Ta4Pd (P-1, no. 2); PET-MAD-S 1.6 (machine-learned potential); bulk modulus B_0: 177 GPa